{"formula": "tetragonal CaCu₂F₁₂", "sg": "P-4m2, #115", "xc": "r2SCAN+rVV10", "D_calc [g cm⁻³]": 3.34}